Calculated properties

Calculations on tetragonal Sr$_2$SeH$_2$ (space group No. 139) with r2SCAN+D3(BJ) (remark: without LO-TO splitting) yield a highest zone-center phonon of 974 cm-1.
With DFT-r2SCAN, we obtain for orthorhombic Ti$_3$NbNi$_2$ (space group No. 42) (remark: without LO-TO splitting) a highest zone-center phonon of 309 cm-1.
With WC, we obtain for cubic In$_4$LaY (space group No. 216) (remark: without LO-TO splitting) a highest zone-center phonon of 209 cm-1.
Calculations on rhombohedral ScAlPAs (space group No. 160) (biaxially strained by +1% in the (11$\bar{2}$0) plane) with DFT-PBEsol (remark: without LO-TO splitting) yield a highest zone-center phonon of 409 cm-1.
With DFT-PBEsol, we obtain for monoclinic Zn$_2$ScPd$_2$ (space group No. 12) (in the Mg$_2$ScPd$_2$ lattice) (remark: without LO-TO splitting) a highest zone-center phonon of 185 cm-1.
With PET-OMat-S (machine-learned potential), we obtain for monoclinic Na$_2$TlGaSe$_6$ (space group No. 8) (remark: without LO-TO splitting) a highest zone-center phonon of 205 cm-1.
With PET-OMAD-S (machine-learned potential), we obtain for L12 TaRh$_3$ (remark: without LO-TO splitting) a highest zone-center phonon of 223 cm-1.
Calculations on α-Ti (space group No. 194) (+2.4% (10$\bar{1}$0) biaxial strain, out-of-plane dimension fixed) with vdW-DF (remark: without LO-TO splitting) yield a highest zone-center phonon of 136 cm-1.
Calculations on monoclinic Na$_3$InP$_2$O$_8$ (space group No. 12) with SevenNet-0+D3(BJ) (machine-learned potential) (remark: without LO-TO splitting) yield a highest zone-center phonon of 1125 cm-1.
Calculations on tetragonal CaIrCoSi$_2$ (space group No. 119) with DFT-HSE06 (remark: without LO-TO splitting) yield a highest zone-center phonon of 428 cm-1.
Calculations on triclinic MgGaAlSeS$_2$Te (space group No. 1) (biaxially strained by -0.8% in the (001) plane) with DFT-PBEsol (remark: without LO-TO splitting) yield a highest zone-center phonon of 426 cm-1.
With DFT-HSE06, we obtain for tetragonal Mg$_2$AgInSe$_4$ (space group No. 121) (+1.5% (100) biaxial strain, out-of-plane dimension fixed) (remark: without LO-TO splitting) a highest zone-center phonon of 267 cm-1.